At the r2SCAN meta-GGA level, Ta21Os8C18 (P-3) (remark: the magnetic order is undecided) shows a total magnetic moment per atom of 0.01 μB/atom.
At the DFT-LDA level, FeMnN (P31m) shows a volume of 8.6 Å³ per atom.
At the r2SCAN meta-GGA level, O$_{5}$Sc$_{2}$Ti (Pnma) shows a density of 4.06 g/cm³ and a cohesive energy per atom of 7.00 eV per atom.
According to r2SCAN meta-GGA, CoZn2Si (F-43m) has a volume of 12.1 Å³ per atom.
According to r2SCAN meta-GGA, CuMnNdTe$_{3}$ (Cmcm) has a volume of 26.1 Å³ per atom.
At the r2SCAN meta-GGA level, BaLa5Ga3 (P4bm) (remark: the magnetic order is undecided) shows a total magnetic moment per atom of 0.06 μB/atom.
At the r2SCAN+U level, O$_{6}$Ti$_{2}$Zr (Pbcn) shows a total magnetic moment per atom of 0.00 μB/atom.
According to r2SCAN meta-GGA, Cr$_{2}$Si (P31m) has a formation energy per atom of -0.13 eV per atom.
According to r2SCAN+rVV10, GeRh$_{2}$S$_{5}$ (P-1) has a volume of 18.0 Å³ per atom.
At the r2SCAN meta-GGA level, Ba$_{6}$Cr$_{2}$K$_{2}$O$_{24}$Ru$_{4}$TiZr (C2/m) (remark: the magnetic order is undecided) shows a maximum magnetic moment on an individual atom of 2.19 Bohr magnetons, a μ$_{0M}$ of 0.00 T and a ferromagnetic stabilization energy relative to the lowest competing magnetic order of -217 meV per magnetic atom.
According to r2SCAN+rVV10, RuSe$_{6}$Sn$_{2}$ (P2$_{1}$/m) has a formation energy per atom of -0.42 eV per atom.
At the r2SCAN+DMFT at 600 K level, B$_{2}$CuO$_{4}$ (P-1) shows a magnetic-ion contribution to the states at the poorer edge of the DMFT gap (0 if there is no gap or a wide band sets it) of 47 %.
According to r2SCAN meta-GGA, Be$_{3}$Co$_{2}$Fe$_{7}$ (Immm) has a total magnetic moment per atom of 1.69 μB/atom.
According to r2SCAN+rVV10, AuScTe$_{3}$ (P6$_{3}$/mmc) has a formation energy per atom of -0.46 eV per atom.
At the r2SCAN meta-GGA level, MnN$_{2}$Ti$_{2}$ (P4/nmm) shows a calculated bandgap energy of 0.00 eV.
At the r2SCAN meta-GGA level, TiCrSn4 (F222) shows a K$_{0}$ of 66 GPa.